Computed values

Compound, Functional, Remark, "Vacancy-mediated migration barrier of substitutional Ti on Al sites along [1-10], as an Ti–vacancy pair [eV]", "Vacancy-mediated migration barrier of substitutional Ti on Al sites along [11-1], as an Ti–vacancy pair [eV]", "Em(Ti_i) along [1-10], interstitial or interstitialcy [eV]", "Em(Ti_i) along [11-1], interstitial or interstitialcy [eV]"
diffusion of titanium along the Σ3 (112)[1-10] symmetrical tilt grain boundary in face-centered cubic aluminum, PBEsol, the same calculation in r2SCAN missed its lab check, 1.14, 1.54, 0.87, 1.16